* hexagonal RbScTe2 (P6_3/mmc): r²SCAN+D3(BJ) directionally averaged hole effective mass (harmonic mean) 0.360 m_0